Computed values

According to HSE, the Bi2AlSe2BrCl4(101) surface [P-1, triclinic] (outermost layer half a plane of Br, subsurface Cl, from the bulk band edges) has an ionization energy of 7.0 eV.
According to HSE, the BaSr3S4(111) surface [P4/mmm, tetragonal] (outermost layer SrS, subsurface SrS and SrS, from the bulk band edges) has an ionization energy of 5.2 eV.